crystal & symmetry & case & method & remark & result \\
\hline
hafnium silicate & I4$_{1}$/amd & point defect Na$_{Hf}$, doped with 25% sodium & r2SCAN & - & net spin moment of the cell 2.999 μB; largest spin moment on one atom 0.440 μB \\
Ti$_{4}$Ga$_{2}$AlGe$_{5}$ & C2 & point defect Zr$_{Ti}$ (12-fold site), 1 in every 16 substituted & PBEsol & - & substitution energy -0.49 eV \\
ordered InGaS$_{0.5}$Te$_{2.5}$ & Cm & - & HSE06 & - & theoretical widest gap near the Fermi level 0.622 eV; theoretical gap between filled and empty levels 0.622 eV \\
ordered ScZrFeSi$_{0.5}$Ge$_{1.5}$ & Cm & - & r2SCAN & - & volume 16.6 Å³/atom \\
ordered Zr$_{0.5}$Ti$_{0.5}$As & P-3m1 & - & HSE06 & - & density of states within about 0.2 eV of the Fermi level 0.267 states/eV per atom \\
Cu$_{3}$AsS$_{4}$ & P-43m & point defect W$_{Cu}$, 1 in every 12 substituted & PBEsol & - & substitution energy 0.39 eV \\
K5AuCl4 & C2/m & - & HSE12s+SOC & - & theoretical smallest direct gap 3.648 eV; hole mass (harmonic mean over directions) 1.941 m_e \\
(001)-oriented iron surface & Fm-3m & 10.2-Å-thick slab & vdW-DF-C09 & - & density of states within about 0.2 eV of the Fermi level 1.280 states/eV per atom; spin polarisation near the Fermi level 0.10 %; largest spin moment on one atom 2.670 μB \\
Sc$_{2}$TiO$_{5}$ & Cmcm & - & SOGGA & - & theoretical band gap 3.17 eV \\
Ta$_{3}$Nb$_{4}$Co$_{6}$ & R-3m & - & r2SCAN & - & lowest optical phonon at the zone centre (negative if imaginary) 83.35 cm⁻¹ \\
ZrPt6Zn5 & C2/m & neutral Zn vacancy (site 3 of 3), 36-atom cell, from the pure elements & r²SCAN+SOC & doubtful: it includes the strain energy of another functional's geometry & defect formation energy 1.54 eV \\
ZrFe$_{2}$Zn$_{20}$ & Fd-3m & - & r2SCAN & - & Poisson's ratio (Hill average) 0.251; longitudinal speed of sound in a polycrystal 5.158 km/s; transverse speed of sound in a polycrystal 2.974 km/s; elastic Debye temperature 407.4 K \\
Cr$_{3}$Se$_{8}$ & R-3 & point defect Se$_{Cr}$[0], calculated in a cell of 33 atoms & HSE06 & - & net spin moment of the cell 20.17 μB; largest spin moment on one atom 3.043 μB \\
ZrSn$_{2}$Se$_{6}$ & P-3m1 & point defect Sn$_{Zr}$[0], calculated in a cell of 36 atoms & r²SCAN+D3(BJ) & - & mean outward shift of the defect site's first shell of neighbours 0.029 Å; largest shift of a host atom 0.029 Å \\
La3Ag3Ga6Al2In & F222 & - & optPBE-vdW & - & density of states within about 0.4 eV of the Fermi level 0.311 states/eV per atom; energy of mixing from LaAgGa2Al and LaAgGa2In in the I-4m2 structure -0.091 meV/atom \\
BaVO$_{2}$H & P4/mmm & point defect O$_{i}$[0], calculated in a cell of 30 atoms & PBEsol & - & density of states within about 0.4 eV of the Fermi level 0.431 states/eV per atom; spin polarisation near the Fermi level 50.18 %; net spin moment of the cell 11.15 μB; largest spin moment on one atom 1.496 μB \\